{"formula": "AuLaO₂", "sg": "R3̄m", "case": "+1.5% biaxial strain parallel to (0001)", "xc": "BLYP", "strain energy per atom [meV per atom]": 4.414, "average in-plane stress (σxx + σyy)/2 (tensile > 0) [GPa]": 2.056}